## Mo3Al5 in Cmmm
r2SCAN results
electrical resistivity at 300 K: 44.5 μΩ-cm

## Ru5Rh3 in Amm2
r2SCAN results
electrical resistivity at 300 K: 10.7 μΩ-cm

## HfAlB4 in P6/mmm, (2,2) superlattice
r2SCAN results
electrical resistivity at 300 K: 12.1 μΩ-cm

## Ti3C2 in R-3c
PBEsol results
electrical resistivity at 300 K: 50.8 μΩ-cm